First-principles data

GeSb2Te (R3m), (0001) surface / r2SCAN+rVV10 / surface formation energy: 0.20 J m⁻²
Mg<sub>2</sub>ZrS<sub>3</sub> (10-12) surface (P-3m1, trigonal) / r2SCAN+rVV10 / E<sub>vac</sub> − E<sub>F</sub>: 2.85 eV
KSrLa<sub>3</sub>Te<sub>10</sub> (I4mm, tetragonal) / r2SCAN / transparency bandwidth above the lowest plasmon energy: 0.00 eV / width of the photon-energy interval showing hyperbolic behaviour: 1.85 eV / CIELAB chroma C*<sub>ab</sub>: 30 / lightness in CIE L*a*b* colour space: 65 / a* (CIE 1976 L*a*b*): 27 / b*: 13
Ti<sub>3</sub>Ru<sub>3</sub>AsP<sub>2</sub> (20-21) surface (P-62m, hexagonal) / r2SCAN+rVV10 / E<sub>vac</sub> − E<sub>F</sub>: 4.32 eV
YAuO<sub>2</sub> (R-3m, rhombohedral) / DD-r2SCANH with spin-orbit coupling / computed VBM–CBM gap: 3.94 eV
Ca<sub>3</sub>HgTi<sub>4</sub>O<sub>12</sub> (P4<sub>2</sub>2<sub>1</sub>2, tetragonal) / r2SCANh / computed VBM–CBM gap: 3.19 eV
PdGa2 (Fm-3m) / r2SCAN / formation energy: -0.44 eV per atom
Sr3PbSeS3 (P4/mmm) / r2SCAN+rVV10 / theoretical density: 4.82 g/cc / decomposition energy ΔE<sub>d</sub> (compound minus competing phases): 20 meV/atom / crystal binding energy relative to isolated atoms: 4.62 eV per atom
ThCoSb (F-43m, cubic) / r2SCAN / net spin moment: 0.00 μ_B/atom
KNa<sub>2</sub>AlF<sub>6</sub> (0001) surface (R3, rhombohedral) / r2SCAN (remark: perhaps lowered by a distortion) / surface formation energy: 0.54 J m⁻²
Ag2AuGe5P6 (I-42m) / r2SCAN+rVV10 / shear elastic modulus: 43 GPa / modulus of elasticity: 109 GPa
CuGaO<sub>2</sub> (R-3m, rhombohedral), temperature: 300 / Boltzmann equation in PET-MAD, on a structure that the potential relaxed and DFT didn't / κ<sub>C</sub>/(κ<sub>P</sub> + κ<sub>C</sub>) at 300 K (phonon BTE, ML potential): 1.00 % / proportion of heat-carrying phonon scattering due to 4-phonon interactions at 300 K (Peierls-Boltzmann equation, machine-learning force field): 16.0 % / MFP below which phonons contribute 50% of κ<sub>lat</sub> at 300 K (ML potential, BTE): 64.1 nm / lattice thermal conductivity κ<sub>a</sub> at 300 K (Boltzmann transport, ML potential): 17.11 W/mK / lattice thermal conductivity κ<sub>b</sub> at 300 K from BTE calculations with an ML potential: 17.11 W/mK / κ<sub>ph</sub> ∥ c (300 K, BTE, ML potential): 37.06 W/mK
BaSr<sub>3</sub>In<sub>5</sub>Ga<sub>3</sub>Ge<sub>15</sub> (3-1-21) surface (R3, rhombohedral) / r2SCAN (remark: may be polar) / surface formation energy: 0.74 J m⁻²
hexagonal perovskite Ba<sub>5</sub>Nb<sub>4</sub>O<sub>15</sub>, gap: G0W0, wavelength: 193, period: 100, width: 30, height: 150 / Meep, on r2SCAN with the gap of G0W0 from r2SCAN / wire grid polarizer contrast ratio at 193 nm: 35.2 dB / optical transmission through the wire-grid polarizer (WGP) at 193 nm: 20 %
Ba<sub>2</sub>MgF<sub>6</sub> (01-11) surface (P-3m1, trigonal) / r2SCAN / surface formation energy: 0.58 J m⁻²
AgCu<sub>2</sub>Sc<sub>3</sub>Se<sub>6</sub> (C2/m, monoclinic) / perturbation theory (r2SCAN) / ion-clamped dielectric constant passed to AMSET: 10.1